{"formula": "(001)-oriented Ba₄SiCl₄ surface", "sg": "C2/m", "case": "9.7 Å slab", "xc": "r2SCAN", "E_vac − E_VBM [eV]": 2.72}